| compound | symmetry | theory | remark | calculated electronic band gap [eV] |
|---|---|---|---|---|
| SnMg3O4 | P-4m2 | WC | doubtful: the k-points may have missed a band edge, or a crossing of bands | 0.28 |